First-principles data

Crystal  Space group  Case  Functional  Remark  Heat of formation [eV atom⁻¹]  experiment
ScAgCd2  Fm-3m, cubic  -  MS0  -  -0.3  -
Co4CuPt3  Cm, monoclinic  -  DFT-r2SCAN  doubtful: it includes the strain energy of another functional's geometry  -0.1  -
CdGaSbS  R3m, rhombohedral  -  SevenNet-l3i5+D3(BJ) (machine-learned potential)  -  -0.4  -
Sc2GeN  P63/mmc  -  DFT (LDA)  doubtful: it includes the strain energy of another functional's geometry  -1.6  -
KNaZnCdSbP  P3m1, trigonal  -  DFT (LDA)  -  -0.3  -
MgCd5S6  C222, orthorhombic  -  BEEF-vdW  -  -0.8  -
Sc3Te4  C2/m, monoclinic  -  DFT (LDA)  -  -1.3  -
ordered Ge0.5Si0.5O2  Cc, monoclinic  -  AM05  doubtful: it includes the strain energy of another functional's geometry  -2.2  -
Ti5Mo4Ir  P4/mmm, tetragonal  -  DFT-HSE06  -  -0.2  -
Sr2CaIrO6  P2_1/c, monoclinic  -  DFT-r2SCAN  not the ground state  -2.4  -
CuAl3As2S2  P-4m2, tetragonal  -  DFT (LDA)  -  -0.7  -
SnGeO3  P-31m  -  rev-vdW-DF2  -  -1.4  -
Ba4Al6O12Te  I-43m  -  WC  doubtful: it includes the strain energy of another functional's geometry  -3.0  -
CoAg2AuIn2  P3m1, trigonal  -  MS-PBEl  doubtful: it includes the strain energy of another functional's geometry  0.0  -
CuGa2Te4  I-42m, tetragonal  relaxed from I-42m  DFT-PBEsol  -  -0.2  -
Rh2CoPb  I4/mmm, tetragonal  -  AM05  doubtful: it includes the strain energy of another functional's geometry  0.1  -
NbV2Sb  Ama2  -  AM05  doubtful: it includes the strain energy of another functional's geometry  -0.2  -
1T-tin diselenide  P-3m1, trigonal  -  DFT (LDA)  doubtful: it includes the strain energy of another functional's geometry  -0.3  formation enthalpy = -124.7 kJ/mol, or -0.4308 eV/atom (298 K)
Ag2Cu4Al  Imm2, orthorhombic  -  DFT-r2SCAN  -  0.0  -
Sc6Ag2Ga3Sn  I4mm, tetragonal  -  MACE-MPA-0 (machine-learned potential)  -  -0.5  -
K2MgI4  Cmmm, orthorhombic  -  DFT-r2SCAN  -  -1.6  -
In2O2Te  I4/mmm, tetragonal  -  SevenNet-0 (machine-learned potential)  -  -1.0  -
ordered Hg0.5Zn0.5Se  P6_3mc, hexagonal  -  DFT (LDA)  -  -0.4  -
Tl2SnF6  Fm-3m  -  PET-MAD-S 1.6 (machine-learned potential)  -  -2.5  -
Ge2MgS2Te  P-3m1, trigonal  -  DFT-PBEsol  -  -0.5  -
RbY2TlSe4  P-6m2, hexagonal  -  DFT-r2SCAN  -  -1.8  -
strontium hexaboride (SrB6)  Pm-3m, cubic  -  rSCAN  doubtful: it includes the strain energy of another functional's geometry  -0.5  formation enthalpy = -50.4 kcal/mol (298 K)
Sc4RuNi2Zn  R-3m  -  TM  doubtful: it includes the strain energy of another functional's geometry  -0.4  -
Pb3HgS3Se  R3m, rhombohedral  -  DFT-PBEsol  -  -0.4  -
V2TaIr9  P4/mmm, tetragonal  -  DFT-r2SCAN  -  -0.6  -
ordered Mg1.5Zn1.5P2  P-43m, cubic  -  MACE-MPA-0 (machine-learned potential)  -  -0.3  -
ZnCu4In  F-43m  -  PET-OMat-S (machine-learned potential)  -  0.0  -